First-principles data

formula, space group, case, theory, remark, result
a-InGaZnO4 (cooling rate 270 K/ps), -, "O atom (bonded to 1 Ga and 2 Zn at 1.91 to 2.01 Å), pristine structure from quench run 6", HSE06 on r2SCAN geometries, "such values missed their lab check; a learned potential made the glass; the sign means little, as η is near 1", ¹⁷O C_Q -3.11 MHz
unsupported 2-cation-layer Hf0.5Zr0.5O2 (110) slab cleaved from the tetragonal P42/nmc phase, -, "hkl relative to a 3.6 Å × 3.6 Å × 5.2 Å cell, alternating Hf and Zr cation planes, each surface covered with 2 H2O per 26 Å² cell", one-shot HSE06 on r2SCAN+rVV10 orbitals and geometries, not checked against measurements; sensitive to the arrangement of H; the k-mesh can miss a band edge, "electron affinity (EA) based on the bulk conduction band edge, averaged over the top and bottom surfaces 0.58 eV"
CH3O* → HCHO* + H* step on the Ni-terminated δ-Ni2Si(100) slab (axes b < a < c), -, -, harmonic transition-state theory on RPBE//rev-vdW-DF2, -, "base-10 logarithm of the forward reaction rate constant in s⁻¹ at 200 °C 2.9; base-10 logarithm of the forward reaction rate constant in s⁻¹ at 300 °C 4.7; base-10 logarithm of the forward reaction rate constant in s⁻¹ at 400 °C 5.9; log10(k_rev/s⁻¹) at 300 °C, per site at unit coverages 9.5"
"initially bare monoclinic HfO2(-111), then modified (O replaced by 2 Br: 3.1 per nm²)", -, "recoil ejection of Br from the surface, outward normal impulse on an outermost bromine atom bound to 1 surface hafnium atom, recoil energy 4.961 eV, one trajectory in a 1.31 nm² simulation cell at 0 K", r2SCAN molecular dynamics, the fragment may still share charge with the slab where its flight was stopped, peak magnitude of the restoring force acting on the Br recoil 1.81 eV/Å; height gained by the bromine atom at the force maximum 0.54 Å; polar emission angle as the Br comes clear of the surface 3 °; lateral kinetic energy of the Br atom as it clears the surface 0.00 eV; slab kinetic energy as the Br atom clears the surface 0.19 eV; greatest atomic displacement in the substrate at the instant the recoiling Br escapes 0.16 Å
[CrCl4(H2O)2]⁻(aq), -, "geometry: octahedral, multiplicity: 4", ωB97M-V/SMD//B3LYP-D4 with no outer waters, -, highest occupied orbital eigenvalue ε_H -9.483 eV; E(LUMO) (may correspond to a diffuse state) -0.153 eV; implicit-solvent free energy of solvation -298.9 kJ mol⁻¹; μ (center-of-mass origin) 14.41 D
wurtzite BeO, P63mc, "vacancy of O next to a vacancy of O, charge +2, atom: O with 5 Be at 1.65 to 2.06 Å, 2.6 Å from the defect", PBEsol ΔSCF on r2SCAN geometries, such values missed their lab check, O 1s core-level shift relative to the perfect crystal 1.20 eV
SiMe3(NMe2) adsorbed on amorphous Si3N4 with 4.3 NH2 and 4.3 NH per nm², -, "molecular adsorbate, areal density 0.86 nm⁻²", RPA@PBEsol//r2SCAN+rVV10, "not checked against measurements; one small patch, and a learned potential made the glass; the surface is metastable, as it has a lower form", E_ads (negative for stable adsorption) -0.48 eV
"the second transition state in the aqueous cleavage of the Si-H bond of Si(OH)-H on an edge of a ten-atom cage cut from silicon and capped with H, as on a (100) face (a cluster model of silicon) by HF2⁻", -, "3 further explicit waters, etchant at 1 mol/L, associative path; at this point: Si-H breaks and 2 H transfers", B3LYP-D4/C-PCM, -, d(Si–H) for the bond to the leaving group 1.828 Å; imaginary frequency magnitude 868 cm⁻¹
gas-phase dissociative ionization e⁻ + AlCpH → AlCp⁺ + H + 2 e⁻, -, -, CCSD(T)//ωB97X-D3(BJ), not checked against measurements, thermodynamic threshold (T = 0 K) 8.77 eV
gas-phase dissociative ionization e⁻ + WF6(NHMe2) → WF6 + HNMe2⁺ + 2 e⁻, -, -, r2SCAN-D4//ωB97X-D3(BJ), not checked against measurements, thermodynamic threshold (T = 0 K) 8.62 eV
SiC, No. 186, "Ti substituting for Si at the C-core basal-plane 90° Shockley partial, 4H polytype, Burgers vector 1/3⟨1-100⟩, line along ⟨11-20⟩, glide plane (0001), core structure: glide set, with the single-period reconstruction, one defect per 12.3 Å of line", HSE06 on r2SCAN geometries, not checked against measurements, "thermodynamically stable defect charge state at the core, midgap Fermi level 0.00 e; equilibrium charge state q in the bulk for E_F = E_VBM + E_g/2 0.00 e; charge transition level ε(0/-1) at the dislocation core, relative to the bulk VBM 2.36 eV; charge transition level ε(-1/-2) at the dislocation core, relative to the bulk VBM 2.47 eV; charge transition level ε(0/-1) in the bulk, relative to the VBM 3.00 eV"
OH-terminated amorphous SiO2 (4.1 OH nm⁻²), -, "diethylzinc adsorbed on a full inhibitor layer of (dimethylamino)trimethylsilane (bound by SiMe3(NMe2) + H* → SiC3H9* + C2H7N; 2.8 per nm²), 1.45 nm² supercell, gas pressure 10 Pa", transition-state theory on r2SCAN+rVV10, not checked against measurements; one patch of a glass that a learned potential made; the slab has a lower form; with estimated vibrations, "log10 θ_mol,eq (fractional, non-reactive) at 250 °C -8.2"
vacant O site in a stack of non-crystalline HfO2 between TaN(001) contacts with 4.8×10¹⁴ more O atoms per cm², -, "2.0 Å from the outermost atomic plane of the electrode at interface 2, coordinated by 2 Hf and 1 Ta, 8.0×10¹³ cm⁻²", PBEsol, one site in one model; the defect moves or rebonds away from this site; not checked against measurements, E_f at the electrode's E_F (O2 molecule reference) 5.00 eV; energy change on transferring O from this site to a pre-existing N vacancy in the gate metal (negative if favorable) 3.06 eV; energy change on moving this site's O atom to the closer interface (negative if energetically favorable) 2.51 eV
atomic H adsorbed on Ru(0001) precovered with 1.9 PhEt per nm², -, "1.59 nm² cell, PhEt: ethylbenzene", RPBE//rev-vdW-DF2, the same calculation in rev-vdW-DF2 missed its lab check on clean surfaces, ΔE_f (vs. H2(g)) -0.54 eV
MoP, No. 187, "free-standing (10-10) nanofilm (thickness 0.84 nm), asymmetric slab of 6 atomic layers, ordered H adlayer of 9.7 atoms/nm² on the P-terminated top surface, T = 300 K, transport along [0001]", PBEsol on rescaled r2SCAN geometries, not checked against measurements, ballistic conductance per unit width 8.14 G₀/nm; ballistic electrical conductance divided by cross-section area 0.756 ×10¹⁵ S/m²; (G_bal/A)/(G_bal/A)_bulk 0.997; σ/σ_bulk in the constant relaxation time approximation with τ = τ_bulk 0.535; ballistic conductance normalised by that of the bare film for the same transport direction 0.939
a bilayer of H-WSTe (S-W-Te from the bottom) on MoSe2 in AbA CaC stacking, -, "sites lettered from the bottom, anions in capitals, strained to a common lattice", rev-vdW-DF2, not checked against measurements, ΔV (top vacuum − bottom vacuum) 1444.1 mV; wavenumber of the rigid-layer shear mode 15.9 cm⁻¹; rigid-layer breathing mode frequency 28.4 cm⁻¹
CFBr2I → CFBr2 + I (gas phase), -, -, PBE0-D3(BJ)//ωB97X-D3(BJ), not checked against measurements, BDE at 0 K 1.78 eV
gas-phase ion-pair formation e⁻ + ZnCl(NEt2) → Zn(NEt2)⁺ + Cl⁻ + e⁻, -, -, PBE0-D3(BJ)//ωB97X-D3(BJ), not checked against measurements, thermodynamic threshold (T = 0 K) 8.05 eV
(2×1)-reconstructed Si0.5Ge0.5(100) surface with each dimer atom capped by a single hydrogen atom, -, "reaction Si-H* + AlMe2(OiPr) → Si-AlMe(OiPr)* + CH4 (ligand exchange on a hydrogen-ended surface), surface supercell of 1.22 nm²", transition-state theory on ωB97M-V//r2SCAN+rVV10 with a CCSD(T) cluster correction, not checked against measurements; one random arrangement of the alloy, log10 of the rate constant in s⁻¹ from the adsorbed state at 100 °C -6.9; log10 of the rate constant in s⁻¹ from the adsorbed state at 200 °C -2.8; log10 of the rate constant in s⁻¹ from the adsorbed state at 300 °C -0.1; log10 of the rate constant in s⁻¹ from the adsorbed state at 400 °C 1.8
Ti substituting for Mo in free-standing monolayer 2H-MoSe2, -, -, dielectric-dependent range-separated hybrid r2SCAN, such values missed their lab check, transition level ε(-/2-) measured from the VBM 1.87 eV; transition level ε(-/2-) measured down from the CBM 0.57 eV; defect level ε(-1/-2) with respect to the vacuum level -4.12 eV
reaction HfF4(C2H4)(g) → HfF4(g) + C2H4(g), -, -, r2SCAN-D4//ωB97X-D3(BJ), not checked against measurements, BDE at 0 K 0.36 eV
SiCl4 adsorbed on amorphous Ta2O5 with 4.7 OH per nm², -, "coverage 0.79 per nm², reacted: split into SiCl3 (on O) and Cl (unbound), 1 Si-Cl bond opened", r2SCAN+rVV10, "not checked against measurements; one small patch, and a learned potential made the glass; the surface is metastable, as it has a lower form; other products may be lower", "energy of reactive adsorption from the gas phase, negative for exothermic adsorption -1.79 eV"
"aqueous conversion of [Cu(NH3)4(H2O)2]²⁺ (octahedral, doublet) to [Cu(NH3)4]²⁺ (square planar, doublet)", -, water gained or lost referenced to the liquid, PBE0-D3(BJ)/SMD//B3LYP-D4 with no outer waters, not checked against measurements, standard Gibbs free energy change at 25 °C -1.7 kJ mol⁻¹
gaseous VI2, -, name: vanadium diiodide, ωB97X-D3(BJ), -, zero point energy (ZPE) 0.036 eV